monoclinic hafnium dioxide (space group P2$_1$/c), W-Sr pair (W$_{Hf}$–Sr$_{Hf}$), charge +1, spin 1/2, about C1 symmetry, nucleus: Sr with 7 O at 2.33 to 2.47 Å, part of the defect, 2.37 Å from the atom with the most spin; HSE06 (remark: this charge is never the stable one; the isotropic part lacks core polarization); a$_{iso}$(⁸⁷Sr): -16.2 MHz; b(⁸⁷Sr) (hyperfine convention A∥ = a + 2b): -5.20 MHz